Formula	Space group	Case	Functional	Remark	Ionization energy [eV]	measured
PtFeSi₂	P2₁, monoclinic	(001) face, 4.7 Å film	SCAN	doubtful	5.18	-
Al₃Ga₂As₅	I4̄m2, tetragonal	(100) face, 6.1 Å film	rSCAN	-	5.53	-
HfLa₂BaO₆	-	(001)-oriented film, about 9 Å thick (on the ordered crystal's own axes), with Bi for the outermost La	r²SCAN+rVV10	-	5.49	-
θ-aluminum(III) oxide	-	(100) face, 17.4 Å film	PBE0@PBE	-	8.60	-
antifluorite Na2Se	Fm-3m	(110) surface, 14.5 Å film	GGA-PBEsol	-	4.62	-
zirconium titanate	Pmma, orthorhombic	(100) face, 9.7 Å film	r²SCAN+rVV10	-	6.69	-
Sn₄GeSeTe₄	R3m, rhombohedral	(112̄0) face, 6.5 Å film	r²SCAN	-	4.80	-
SnGeSe₄	P2/m, monoclinic	atomically thin sheet, 1 layer	PBE+D3(BJ)	-	5.72	-
alpha-cristobalite SiO2	P41212	(100) surface, 5.1 Å film	GGA-PBE	-	8.51	SiO2 (amorphous): ionisation energy 9.4 eV
1T-SnSSe	-	atomically thin sheet, 1 layer	PBE0@PBE	doubtful	7.16	-
GeSiO4	C2221	(110) surface, 15.0 Å film	DFT-LDA	-	8.52	-
protactinium(IV) bromide	I4₁/amd, tetragonal	(101) face, 11.8 Å film	r²SCAN	doubtful: the cells may differ in a second way, such as a distortion that only some of them made, so their differences needn't come from the stated change	5.51	-
Hf₄Se₃S₅	-	atomically thin sheet	TPSS	-	5.92	-
CsKTe3	Cmc21	(110) surface, 6.9 Å film	GGA-PBE	-	4.28	-
rutile GeO2	P42/mnm	(110) surface, 15.6 Å film	HSE	-	9.02	-
Ga₆PAs₅	Cm, monoclinic	(010) face, 6.1 Å film	HSE06@PBE	-	5.46	-